Calculated properties

According to LMBJ, Al6Si5 [R-3c] has an effective mass of electrons of 0.29 m_0. Measurements on Si3N4 (amorphous) find a band gap of 5.0 eV (approximate value). At the GFN1-xTB (tight binding) level, willemite-II Si3N4 [I-43d] shows a theoretical bandgap of 4.60 eV. According to DFT (PBEsol), Li4BaAs2 [R-3m] has a cell volume per atom of 20.1 Å³ per atom. At the HSE06 hybrid DFT level, Cd3SnSSe3 [Cm] (on the lattice of Pb3SnSSe3) shows a theoretical minimum direct band gap of 1.368 eV. At the MS-PBEl level, TaMo2S4 [C2/m] shows a cell volume per atom of 16.6 Å³ per atom. According to SevenNet-0 (machine-learned potential), Heusler TiRu2Al [Fm-3m] has a ΔHf of -0.82 eV atom⁻¹. According to PET-MAD-S 1.6+D3(BJ) (machine-learned potential), InGaCl6 [C2] has a cell volume per atom of 24.6 Å³ per atom. At the HSE12s level, WAl4 [I4/m] shows a theoretical bandgap of 0.00 eV.